Relaxed structures from a DFT study of these cases:
- O on N's site with added H near the interface of Al2O3 on GaN(0001)
- O on N's site near the interface of Al2O3 on GaN(0001)

They can include metastable forms and reference structures, such as a clean host or a free molecule. Learned potentials proposed many of the starting structures, and made any amorphous part.

A periodic cell (Al52Ga75H5N74O80, charge +2), relaxed in r2SCAN:
286
Lattice="11.4785 0 0 -0.4415 11.47 0 -0.3313 -0.3754 23.6772" pbc="T T T"
N 7.852 5.499 0.041
N 0.789 10.085 0.039
N 8.731 2.458 0.113
N 2.519 4.005 0.079
N 10.945 4.786 0.128
N 6.529 0.17 0.226
N 0.329 1.688 0.194
N 4.741 6.263 0.172
N 6.957 8.553 0.152
N 3.898 9.363 0.188
N 1.677 7.061 0.256
N 10.038 7.833 0.296
N 9.149 10.887 0.282
Ga 5.152 1.483 0.66
Ga 2.155 2.193 0.685
Ga 7.342 3.74 0.654
Ga 4.305 4.467 0.74
Ga 2.539 10.625 0.734
Ga 8.29 0.726 0.83
Ga 10.466 3.008 0.754
Ga 1.219 5.242 0.787
Ga 9.564 6.007 0.788
Ga 6.548 6.751 0.762
Ga 3.476 7.573 0.808
Ga 0.335 8.357 0.824
Ga 5.662 9.826 0.815
Ga 10.96 11.332 0.783
Ga 8.676 9.084 0.876
N 5.178 1.441 2.663
N 2.107 2.2 2.672
N 10.491 2.971 2.729
N 7.38 3.735 2.668
N 4.297 4.49 2.717
N 1.223 5.265 2.749
N 6.522 6.788 2.731
N 2.534 10.621 2.709
N 10.948 11.371 2.735
N 8.277 0.683 2.767
N 9.601 6.02 2.75
N 3.431 7.563 2.756
N 0.348 8.331 2.771
N 8.716 9.091 2.806
N 5.641 9.853 2.759
Ga 6.497 0.18 3.349
Ga 3.428 0.931 3.327
Ga 0.353 1.687 3.325
Ga 8.695 2.478 3.316
Ga 5.628 3.213 3.315
Ga 2.545 3.97 3.337
Ga 10.93 4.762 3.34
Ga 7.829 5.502 3.342
Ga 4.757 6.274 3.343
Ga 1.67 7.053 3.371
Ga 10.05 7.808 3.375
Ga 6.949 8.569 3.391
Ga 3.864 9.358 3.358
Ga 0.791 10.112 3.391
Ga 9.173 10.882 3.379
N 6.507 0.175 5.31
N 3.415 0.931 5.303
N 0.333 1.691 5.313
N 8.691 2.456 5.298
N 5.629 3.222 5.291
N 2.529 3.974 5.334
N 10.931 4.752 5.34
N 7.845 5.516 5.307
N 4.754 6.286 5.309
N 10.059 7.806 5.337
N 6.963 8.585 5.342
N 3.859 9.351 5.32
N 0.778 10.104 5.348
N 9.184 10.878 5.34
N 1.659 7.04 5.351
Ga 10.443 2.95 5.782
Ga 8.275 0.658 5.933
Ga 5.182 1.442 5.934
Ga 7.384 3.746 5.924
Ga 4.314 4.501 5.911
Ga 1.223 5.262 5.873
Ga 6.526 6.797 5.937
Ga 3.438 7.566 5.938
Ga 5.629 9.862 5.944
Ga 11.383 -0.093 5.986
Ga 2.101 2.181 5.957
Ga 9.595 6.036 5.951
Ga 0.333 8.324 5.976
Ga 8.738 9.089 5.961
Ga 2.542 10.621 5.966
H 0.117 3.119 7.479
N 8.316 0.666 7.894
N 5.183 1.451 7.887
N 2.072 2.199 7.943
N 10.676 3.009 7.927
N 7.444 3.743 7.883
N 4.309 4.513 7.864
N 9.612 6.039 7.911
N 6.544 6.81 7.887
N 3.429 7.561 7.894
N 0.348 8.289 7.937
N 8.765 9.089 7.917
N 5.638 9.878 7.896
N 2.534 10.623 7.921
N -0.07 -0.121 7.955
O 1.214 5.255 7.968
Ga 6.514 0.191 8.548
Ga 8.672 2.418 8.537
Ga 5.647 3.23 8.498
Ga 4.781 6.301 8.496
Ga 6.98 8.614 8.517
Ga 3.877 9.367 8.541
Ga 3.444 0.915 8.586
Ga 2.642 3.917 8.585
Ga 7.836 5.541 8.565
Ga 1.708 7.129 8.609
Ga 10.059 7.81 8.602
Ga 0.804 10.06 8.626
Ga 9.196 10.86 8.588
Ga 10.828 4.823 8.676
Ga 0.417 1.533 8.761
N 8.785 2.467 10.436
N 5.653 3.256 10.414
N 4.795 6.319 10.411
N 6.997 8.666 10.444
N 6.514 0.25 10.489
N 3.414 0.924 10.534
N 2.612 3.974 10.508
N 7.833 5.538 10.518
N 10.079 7.753 10.546
N 3.865 9.375 10.475
N 9.231 10.882 10.529
N 10.898 4.753 10.581
N 1.71 7.022 10.55
N 0.812 10.009 10.583
N 0.369 1.616 10.688
Ga 7.412 3.726 11.05
Ga 1.253 5.22 11.041
Ga 4.409 4.559 11.083
Ga 6.523 6.874 11.084
Ga 3.514 7.591 11.098
Ga 8.773 9.107 11.112
Ga 5.646 9.924 11.07
Ga 8.302 0.671 11.171
Ga 5.175 1.517 11.162
Ga 10.497 2.923 11.18
Ga 2.551 10.607 11.221
Ga 2.162 2.203 11.257
Ga 9.534 6.041 11.318
Ga 0.344 8.234 11.281
Ga -0.507 11.238 11.345
H 8.356 0.678 12.7
O 1.113 5.04 12.849
O 6.598 7.395 12.838
O 4.815 1.933 12.918
O 7.334 3.36 12.854
O 4.79 4.777 12.914
O 3.893 7.509 12.889
O 9.085 8.96 12.929
O 5.339 10.008 12.875
O 1.848 2.476 13.064
O 10.398 3.016 13.083
O 9.041 6.13 13.146
O -0.24 10.697 13.115
O 2.559 10.837 13.089
O 0.238 7.844 13.163
Al 5.609 3.297 13.748
Al 8.15 7.677 13.691
Al 0.506 3.612 13.824
Al 5.308 8.396 13.822
Al 8.718 2.902 13.906
Al 4.048 6.069 13.923
Al 4.168 10.91 13.947
Al 0.855 6.386 13.97
Al 10.574 9.195 14.107
Al 1.143 11.131 14.336
Al 2.832 2.402 14.566
O 8.663 1.32 14.746
O -0.273 5.22 14.832
O 2.452 6.191 14.762
Al 9.351 5.736 14.938
O 6.972 8.632 14.859
O 5.541 0.487 15.009
O 4.132 3.585 14.991
O 4.26 9.433 14.974
O 5.098 6.867 15.06
O 9.658 7.629 15.102
O 3.053 0.731 15.211
O 0.427 0.78 15.196
O 6.681 2.979 15.205
O 8.988 4.019 15.191
O 0.711 9.605 15.237
O 9.444 10.248 15.23
Al 10.152 0.504 15.388
O 1.36 3.147 15.376
Al 7.035 1.172 15.597
O 7.539 5.951 15.647
Al 7.96 9.65 15.96
Al 6.51 7.324 16.139
Al 7.463 4.228 16.29
Al 4.511 0.846 16.507
Al 2.443 6.507 16.509
Al -0.137 5.089 16.647
O 7.253 11.104 16.57
Al 0.621 1.988 16.659
Al 4.338 3.965 16.726
Al 4.083 9.173 16.668
O 10.322 1.472 16.844
O 0.748 6.557 16.84
O 2.61 8.225 16.848
Al 0.975 9.064 16.897
O 9.743 5.831 16.958
Al 9.619 7.615 17.04
O 7.969 8.272 17.087
O 6.152 1.46 17.205
O 3.803 2.368 17.269
O 5.918 4.53 17.355
O 3.215 5.21 17.412
O 5.333 8.062 17.353
O 10.759 8.911 17.441
O 0.02 3.583 17.521
O 3.985 10.765 17.466
O 8.499 3.833 17.775
Al 9.538 2.464 18.042
Al 7.135 0.381 18.091
O 1.515 1.403 18.132
O 1.551 9.848 18.474
Al 9.054 5.367 18.705
O 8.484 1.194 18.772
Al 3.275 2.315 18.958
O 9.689 7.219 19.004
Al 5.068 7.681 19.067
Al 10.269 9.322 19.12
Al 1.532 -0.025 19.208
Al 5.882 4.639 19.188
O 5.902 10.803 19.261
O -0.633 11.034 19.308
Al 0.304 3.477 19.396
O 2.129 3.68 19.368
Al 2.919 5.324 19.379
O 4.64 6.013 19.417
O 1.658 6.644 19.443
O 3.743 8.816 19.435
O 8.678 10.13 19.367
Al 4.09 10.656 19.37
O 10.555 2.208 19.504
O 10.696 4.965 19.466
O 3.39 0.603 19.607
Al 9.859 0.51 19.687
O 4.797 3.272 19.659
O 7.522 5.21 19.705
Al 1.938 8.447 19.653
Al -0.206 6.673 19.829
O 6.495 8.098 19.941
Al 7.107 9.693 19.87
O 0.104 8.508 20.085
O 1.575 -0.285 21.141
O 6.72 2.082 21.348
O 0.525 3.621 21.322
O 3.031 5.146 21.307
O 3.974 10.623 21.334
O 9.321 0.635 21.421
Al 5.227 2.939 21.535
O 5.794 4.768 21.536
O 2.031 8.641 21.476
O 3.4 2.288 21.559
O 8.95 3.859 21.585
Al 7.59 5.132 21.638
O 10.781 6.323 21.571
O 7.232 9.76 21.642
Al 3.16 0.458 21.67
O 8.014 6.919 21.73
O 4.825 7.64 21.749
O 10.021 9.264 21.748
Al 0.469 9.588 21.761
Al 8.338 2.134 21.893
Al 2.228 3.644 21.856
Al 10.597 4.522 21.911
Al 6.625 8.069 21.883
Al 4.47 5.896 21.982
Al 3.658 9.001 22.005
Al 9.62 7.529 22.143
Al 8.758 10.479 22.137
H -0.025 1.294 22.849
H 6.229 -0.236 22.881
H 1.343 6.714 22.912
N 3.085 0.51 23.653
N 5.251 2.864 23.653

A periodic cell (Al52Ga75H5N74O80), relaxed in r2SCAN:
286
Lattice="11.4785 0 0 -0.4415 11.47 0 -0.3313 -0.3754 23.6772" pbc="T T T"
N 7.865 5.503 0.03
N 0.795 10.091 0.025
N 8.744 2.463 0.101
N 2.53 4.014 0.056
N 10.952 4.79 0.113
N 6.97 8.56 0.145
N 6.55 0.174 0.21
N 0.339 1.694 0.176
N 4.757 6.274 0.158
N 1.688 7.074 0.238
N 3.914 9.367 0.174
N 10.047 7.839 0.288
N 9.162 10.897 0.273
Ga 5.173 1.487 0.641
Ga 2.163 2.201 0.676
Ga 7.359 3.744 0.665
Ga 4.323 4.473 0.72
Ga 2.548 10.624 0.721
Ga 8.306 0.737 0.84
Ga 10.478 3.013 0.759
Ga 1.225 5.254 0.772
Ga 9.578 6.01 0.796
Ga 6.563 6.757 0.765
Ga 3.487 7.579 0.805
Ga 0.344 8.365 0.827
Ga 5.675 9.834 0.814
Ga 10.972 11.344 0.787
Ga 8.69 9.094 0.88
N 5.21 1.45 2.625
N 2.124 2.21 2.651
N 10.507 2.977 2.712
N 7.404 3.737 2.663
N 4.33 4.502 2.678
N 1.222 5.283 2.717
N 9.616 6.022 2.748
N 6.542 6.797 2.723
N 3.442 7.568 2.743
N 2.541 10.613 2.679
N 10.96 11.385 2.729
N 8.297 0.696 2.764
N 0.354 8.343 2.764
N 8.73 9.101 2.803
N 5.654 9.861 2.75
Ga 3.462 0.924 3.277
Ga 0.361 1.705 3.345
Ga 5.648 3.219 3.314
Ga 2.567 4.006 3.286
Ga 4.774 6.283 3.341
Ga 6.519 0.19 3.355
Ga 8.728 2.487 3.363
Ga 10.941 4.753 3.369
Ga 7.844 5.504 3.357
Ga 1.676 7.062 3.372
Ga 10.06 7.81 3.388
Ga 6.963 8.579 3.399
Ga 3.875 9.363 3.359
Ga 0.798 10.126 3.397
Ga 9.188 10.894 3.398
N 3.476 0.904 5.215
N 2.568 4.042 5.236
N 6.532 0.179 5.303
N 0.381 1.71 5.317
N 8.74 2.468 5.316
N 5.646 3.228 5.277
N 10.945 4.745 5.343
N 7.855 5.519 5.312
N 4.772 6.307 5.294
N 1.662 7.059 5.338
N 10.063 7.809 5.341
N 6.972 8.597 5.34
N 3.869 9.358 5.312
N 0.78 10.121 5.345
N 9.197 10.891 5.345
Ga 2.195 2.224 5.783
Ga 5.205 1.445 5.936
Ga 4.336 4.519 5.909
Ga 1.231 5.267 5.871
Ga 6.54 6.806 5.946
Ga 3.441 7.573 5.937
Ga -0.084 -0.061 6.02
Ga 8.292 0.679 5.968
Ga 10.506 2.949 5.988
Ga 7.408 3.739 5.95
Ga 9.613 6.026 5.971
Ga 0.336 8.34 5.986
Ga 8.747 9.101 5.977
Ga 5.637 9.875 5.955
Ga 2.548 10.637 5.952
N 2.587 2.339 7.644
N 8.284 0.649 7.924
N 5.248 1.438 7.884
N 10.397 2.951 7.93
N 7.371 3.76 7.902
N 4.349 4.587 7.855
O 1.213 5.269 7.919
N 9.619 6.013 7.926
N 6.548 6.829 7.891
N 3.412 7.574 7.89
N 0.332 8.316 7.943
N 8.741 9.066 7.925
N 5.615 9.876 7.906
N 2.515 10.639 7.908
N 11.343 -0.117 7.97
H 1.644 2.126 8.043
Ga 5.613 3.239 8.504
Ga 2.664 4.013 8.545
Ga 4.787 6.339 8.498
Ga 6.96 8.617 8.527
Ga 3.846 9.373 8.535
Ga 6.521 0.186 8.577
Ga 3.509 0.907 8.562
Ga 8.648 2.445 8.553
Ga 10.811 4.678 8.627
Ga 7.828 5.533 8.566
Ga 1.678 7.132 8.595
Ga 10.048 7.786 8.6
Ga 0.759 10.119 8.632
Ga 9.154 10.843 8.602
Ga 0.132 1.638 8.851
N 5.58 3.249 10.443
N 4.751 6.328 10.418
N 6.431 0.256 10.529
N 3.353 0.924 10.512
N 8.678 2.446 10.498
N 2.568 3.98 10.469
N 7.781 5.533 10.533
N 1.664 7.011 10.546
N 6.938 8.663 10.461
N 3.809 9.374 10.474
N 9.149 10.856 10.549
N 10.835 4.725 10.578
N 10.032 7.744 10.552
N 0.748 10.012 10.597
N 0.173 1.56 10.839
Ga 1.186 5.197 11.006
Ga 2.004 2.184 11.107
Ga 7.344 3.718 11.06
Ga 4.343 4.566 11.083
Ga 6.476 6.871 11.088
Ga 3.461 7.59 11.097
Ga 8.719 9.088 11.117
Ga 5.583 9.928 11.081
Ga 8.23 0.657 11.209
Ga 5.073 1.53 11.195
Ga 10.384 2.925 11.242
Ga 2.487 10.608 11.204
Ga 9.498 6.021 11.302
Ga 0.301 8.227 11.266
Ga 10.879 11.21 11.398
H 8.25 0.598 12.742
O 1.099 5.012 12.835
O 7.29 3.36 12.885
O 4.783 4.802 12.914
O 6.541 7.39 12.853
O 3.852 7.523 12.898
O 9.038 8.941 12.944
O 5.276 10.02 12.891
O 4.666 1.996 12.995
O 1.848 2.447 12.963
O 2.514 10.806 13.081
O 10.371 3.043 13.158
O 9.002 6.127 13.162
O 0.199 7.812 13.156
O -0.28 10.623 13.155
Al 8.097 7.66 13.685
Al 5.607 3.337 13.767
Al 0.56 3.541 13.779
Al 5.261 8.418 13.821
Al 8.697 2.924 13.94
Al 4.032 6.079 13.917
Al 0.843 6.362 13.937
Al 4.102 10.932 13.984
Al 10.539 9.148 14.114
Al 1.116 11.051 14.329
Al 2.972 2.339 14.356
O 8.676 1.333 14.771
O 2.433 6.182 14.756
O -0.268 5.261 14.867
Al 9.358 5.75 14.934
O 6.942 8.637 14.866
O 5.577 0.483 14.999
O 4.152 3.601 14.991
O 4.23 9.446 14.995
O 5.056 6.876 15.085
O 9.633 7.638 15.123
O 0.469 0.729 15.215
O 3.135 0.688 15.153
O 6.686 2.983 15.225
O 8.964 4.051 15.218
O 0.707 9.528 15.249
O 9.437 10.255 15.246
O 1.456 3.082 15.287
Al 10.183 0.511 15.381
Al 7.051 1.177 15.599
O 7.521 5.971 15.679
Al 7.948 9.655 15.948
Al 6.483 7.339 16.142
Al 7.451 4.246 16.302
Al 4.53 0.855 16.494
Al 2.466 6.519 16.488
Al 0.696 2.022 16.608
O 7.247 11.101 16.576
Al 4.319 3.96 16.719
Al -0.117 5.173 16.662
Al 4.087 9.191 16.686
O 10.369 1.555 16.795
O 0.755 6.678 16.841
O 2.652 8.213 16.874
Al 0.953 8.93 16.891
O 9.746 5.856 16.984
Al 9.58 7.634 17.05
O 7.943 8.296 17.1
O 6.164 1.467 17.21
O 3.815 2.362 17.276
O 5.901 4.527 17.363
O 3.193 5.209 17.41
O 5.337 8.081 17.369
O 0.15 3.653 17.481
O 10.728 8.914 17.454
O 4.003 10.782 17.479
O 8.503 3.843 17.783
Al 9.528 2.462 18.012
Al 7.137 0.376 18.087
O 1.532 1.411 18.121
O 1.54 9.816 18.455
O 8.505 1.184 18.74
Al 9.059 5.375 18.712
Al 3.29 2.311 18.961
O 9.674 7.227 19.033
Al 5.073 7.688 19.076
Al 10.275 9.331 19.129
Al 1.546 -0.038 19.172
Al 5.884 4.64 19.193
O 5.916 10.809 19.271
O -0.622 11.045 19.295
Al 0.327 3.491 19.355
O 2.155 3.679 19.384
O 10.713 4.975 19.439
Al 2.923 5.33 19.374
O 4.641 6.018 19.407
O 1.658 6.646 19.443
O 3.752 8.826 19.444
O 8.689 10.143 19.373
Al 4.105 10.663 19.377
O 10.567 2.23 19.456
O 3.395 0.596 19.601
Al 1.944 8.45 19.65
Al 9.877 0.526 19.675
O 4.812 3.267 19.663
O 7.524 5.218 19.703
Al -0.209 6.68 19.833
O 6.507 8.1 19.939
Al 7.122 9.692 19.867
O 0.109 8.51 20.089
O 1.584 -0.291 21.124
O 6.738 2.085 21.325
O 0.529 3.625 21.298
O 3.041 5.157 21.299
O 3.986 10.63 21.33
O 9.337 0.649 21.405
O 3.406 2.286 21.543
Al 5.243 2.938 21.539
O 5.802 4.775 21.521
O 2.042 8.643 21.47
O 8.96 3.863 21.567
Al 7.598 5.138 21.644
O 10.781 6.32 21.564
O 7.243 9.768 21.637
Al 3.161 0.459 21.666
O 8.022 6.925 21.725
O 4.837 7.645 21.733
O 10.024 9.269 21.736
Al 2.234 3.648 21.835
Al 0.478 9.591 21.76
Al 8.348 2.142 21.892
Al 10.605 4.519 21.909
Al 6.637 8.076 21.887
Al 4.48 5.902 21.977
Al 3.67 9.005 21.997
Al 9.627 7.533 22.141
Al 8.768 10.49 22.131
H -0.02 1.297 22.832
H 6.261 -0.24 22.867
H 1.356 6.736 22.895
N 3.096 0.513 23.638
N 5.27 2.869 23.624

A periodic cell (Al52Ga75H5N74O80, charge +1, net moment 1 μB), relaxed in r2SCAN:
286
Lattice="11.4785 0 0 -0.4415 11.47 0 -0.3313 -0.3754 23.6772" pbc="T T T"
N 7.852 5.505 0.019
N 0.795 10.086 0.021
N 8.736 2.462 0.108
N 2.527 4.008 0.06
N 10.948 4.789 0.124
N 6.961 8.557 0.142
N 6.529 0.171 0.207
N 0.332 1.692 0.191
N 4.746 6.267 0.157
N 1.685 7.07 0.234
N 3.904 9.367 0.18
N 10.043 7.842 0.277
N 9.153 10.886 0.262
Ga 7.338 3.748 0.635
Ga 5.157 1.485 0.654
Ga 2.168 2.196 0.665
Ga 4.31 4.472 0.732
Ga 2.544 10.627 0.729
Ga 8.29 0.719 0.808
Ga 10.469 3.013 0.755
Ga 1.234 5.251 0.763
Ga 9.561 6.02 0.768
Ga 6.549 6.756 0.758
Ga 3.483 7.577 0.802
Ga 0.341 8.359 0.816
Ga 5.666 9.828 0.812
Ga 10.963 11.325 0.763
Ga 8.679 9.086 0.87
N 2.131 2.204 2.642
N 7.366 3.751 2.638
N 8.274 0.671 2.738
N 5.186 1.444 2.651
N 4.301 4.497 2.701
N 1.245 5.276 2.715
N 9.591 6.04 2.722
N 6.525 6.793 2.722
N 3.438 7.568 2.745
N 2.538 10.624 2.7
N 10.951 11.356 2.709
N 10.494 2.975 2.762
N 0.352 8.33 2.758
N 8.718 9.097 2.796
N 5.644 9.854 2.752
Ga 3.441 0.932 3.331
Ga 0.399 1.653 3.27
Ga 8.643 2.469 3.264
Ga 5.623 3.219 3.318
Ga 2.553 3.975 3.332
Ga 10.949 4.821 3.283
Ga 7.829 5.508 3.342
Ga 4.761 6.278 3.345
Ga 6.497 0.178 3.353
Ga 1.681 7.06 3.373
Ga 10.053 7.819 3.378
Ga 6.953 8.572 3.394
Ga 3.868 9.36 3.36
Ga 0.799 10.107 3.393
Ga 9.176 10.885 3.379
N 6.515 0.178 5.307
N 3.419 0.937 5.298
N 0.363 1.672 5.268
N 8.673 2.453 5.253
N 5.638 3.225 5.286
N 2.537 3.975 5.314
N 10.943 4.784 5.288
N 7.851 5.516 5.301
N 4.759 6.288 5.305
N 1.663 7.041 5.341
N 10.062 7.807 5.334
N 6.968 8.588 5.34
N 3.864 9.355 5.317
N 0.78 10.107 5.343
N 9.188 10.885 5.334
Ga 10.466 2.961 5.351
Ga 5.186 1.445 5.942
Ga 7.392 3.749 5.943
Ga 4.318 4.502 5.919
Ga 1.234 5.257 5.899
Ga 6.53 6.798 5.944
Ga 3.44 7.568 5.945
Ga 11.385 -0.091 5.999
Ga 8.282 0.664 5.953
Ga 2.106 2.196 5.974
Ga 9.598 6.035 5.962
Ga 0.34 8.323 5.982
Ga 8.743 9.093 5.969
Ga 5.633 9.866 5.952
Ga 2.545 10.626 5.972
H 10.881 2.931 7.237
N 8.308 0.671 7.904
N 5.185 1.451 7.891
N 2.09 2.196 7.943
N 7.435 3.737 7.893
N 4.311 4.512 7.868
N 9.626 6.021 7.918
N 6.55 6.81 7.891
N 3.432 7.564 7.897
N 0.35 8.3 7.94
N 8.773 9.094 7.921
N 5.641 9.879 7.9
N 2.538 10.624 7.924
N -0.063 -0.091 7.96
O 1.219 5.256 7.956
N 10.583 2.953 8.207
Ga 5.651 3.23 8.507
Ga 4.781 6.3 8.498
Ga 6.985 8.616 8.519
Ga 3.878 9.367 8.545
Ga 6.52 0.197 8.554
Ga 3.445 0.918 8.592
Ga 8.712 2.432 8.569
Ga 2.629 3.923 8.585
Ga 7.843 5.53 8.57
Ga 1.706 7.124 8.613
Ga 10.065 7.801 8.603
Ga 0.8 10.077 8.627
Ga 9.202 10.877 8.592
Ga 10.863 4.804 8.7
Ga 0.425 1.593 8.767
N 5.649 3.257 10.428
N 4.794 6.32 10.416
N 6.999 8.666 10.448
N 6.506 0.246 10.497
N 3.416 0.924 10.546
N 8.756 2.45 10.497
N 2.611 3.97 10.52
N 7.831 5.535 10.528
N 3.864 9.373 10.482
N 9.231 10.887 10.536
N 10.889 4.757 10.622
N 1.709 7.024 10.564
N 10.078 7.754 10.552
N 0.813 10.012 10.589
N 0.376 1.614 10.716
Ga 1.249 5.217 11.047
Ga 7.407 3.723 11.069
Ga 4.402 4.56 11.087
Ga 6.523 6.873 11.08
Ga 3.509 7.589 11.102
Ga 8.778 9.112 11.108
Ga 5.645 9.923 11.067
Ga 8.289 0.662 11.196
Ga 5.172 1.518 11.17
Ga 10.487 2.916 11.192
Ga 2.55 10.609 11.223
Ga 2.16 2.202 11.269
Ga 9.534 6.038 11.324
Ga 0.344 8.236 11.28
Ga -0.503 11.248 11.343
H 8.309 0.6 12.727
O 6.589 7.397 12.839
O 4.826 1.929 12.936
O 7.328 3.378 12.886
O 4.785 4.779 12.924
O 1.131 5.037 12.865
O 3.885 7.505 12.899
O 9.083 8.964 12.933
O 5.342 10 12.879
O 1.853 2.476 13.088
O 10.4 3.01 13.111
O -0.24 10.696 13.121
O 2.563 10.848 13.101
O 9.025 6.137 13.16
O 0.233 7.851 13.177
Al 8.14 7.684 13.682
Al 5.61 3.305 13.754
Al 0.51 3.609 13.826
Al 5.3 8.387 13.818
Al 8.725 2.911 13.913
Al 4.037 6.065 13.932
Al 4.178 10.904 13.94
Al 0.852 6.388 13.967
Al 10.573 9.199 14.099
Al 1.141 11.144 14.33
Al 2.828 2.415 14.586
O 8.656 1.333 14.76
O -0.284 5.234 14.835
O 2.442 6.202 14.78
Al 9.341 5.744 14.938
O 6.97 8.63 14.864
O 5.534 0.479 15.019
O 4.125 3.602 15.003
O 4.253 9.427 14.974
O 5.093 6.864 15.066
O 9.659 7.633 15.115
O 3.039 0.749 15.239
O 0.419 0.794 15.186
O 6.662 2.983 15.231
O 8.985 4.024 15.207
O 0.718 9.628 15.247
O 9.443 10.249 15.233
Al 10.146 0.505 15.381
O 1.35 3.163 15.399
Al 7.025 1.178 15.601
O 7.535 5.95 15.664
Al 7.959 9.65 15.96
Al 6.506 7.325 16.138
Al 7.462 4.229 16.302
Al 4.5 0.844 16.509
Al 2.427 6.497 16.526
Al -0.155 5.065 16.642
O 7.251 11.104 16.571
Al 0.614 1.976 16.657
Al 4.349 3.968 16.735
Al 4.073 9.165 16.664
O 10.322 1.438 16.858
O 0.748 6.502 16.901
O 2.591 8.222 16.859
Al 0.981 9.105 16.904
O 9.736 5.833 16.969
Al 9.624 7.619 17.034
O 7.972 8.278 17.095
O 6.142 1.453 17.214
O 3.805 2.374 17.277
O 5.923 4.533 17.373
O 3.229 5.214 17.426
O 5.329 8.062 17.352
O 10.772 8.908 17.446
O -0.028 3.557 17.526
O 3.977 10.758 17.463
O 8.5 3.83 17.785
Al 9.557 2.47 18.037
Al 7.14 0.383 18.09
O 1.509 1.405 18.134
O 1.56 9.864 18.481
Al 9.058 5.369 18.704
O 8.486 1.202 18.771
Al 3.282 2.321 18.964
O 9.697 7.229 19.014
Al 5.071 7.681 19.065
Al 10.267 9.31 19.127
Al 1.529 -0.018 19.214
Al 5.888 4.644 19.202
O 5.902 10.802 19.254
O -0.633 11.026 19.313
Al 0.302 3.472 19.397
O 2.125 3.682 19.362
Al 2.925 5.324 19.375
O 4.645 6.017 19.427
O 3.748 8.817 19.43
O 8.678 10.132 19.358
Al 4.09 10.657 19.359
O 10.558 2.201 19.515
O 10.7 4.964 19.468
O 1.673 6.646 19.456
O 3.394 0.607 19.602
Al 1.947 8.449 19.649
Al 9.858 0.507 19.678
O 4.798 3.276 19.662
O 7.53 5.218 19.706
Al -0.192 6.672 19.82
O 6.501 8.094 19.932
Al 7.107 9.69 19.857
O 0.118 8.508 20.081
O 1.579 -0.278 21.137
O 6.727 2.087 21.341
O 0.528 3.62 21.319
O 3.038 5.144 21.299
O 3.981 10.626 21.323
O 9.321 0.635 21.413
O 3.4 2.287 21.544
Al 5.231 2.94 21.536
O 5.8 4.771 21.52
O 2.042 8.649 21.47
O 8.956 3.862 21.579
Al 7.596 5.138 21.634
O 10.79 6.325 21.564
O 7.232 9.762 21.629
Al 3.167 0.458 21.662
O 8.021 6.925 21.72
O 4.831 7.645 21.74
O 10.023 9.267 21.724
Al 2.233 3.645 21.844
Al 0.477 9.59 21.75
Al 8.345 2.137 21.884
Al 10.601 4.525 21.905
Al 6.63 8.072 21.877
Al 4.476 5.9 21.968
Al 3.667 9.006 22
Al 9.628 7.534 22.126
Al 8.758 10.477 22.12
H -0.035 1.307 22.845
H 6.221 -0.24 22.862
H 1.355 6.732 22.89
N 3.093 0.509 23.637
N 5.25 2.866 23.632
